With BEEF-vdW, we obtain for CuInAl3GaO8 (space group R3m) (remark: doubtful: it includes the strain energy of another functional's geometry) a ΔE_mix vs. F-43m CuInAl4O8 and F-43m CuInGa4O8 of 3.178 meV atom⁻¹.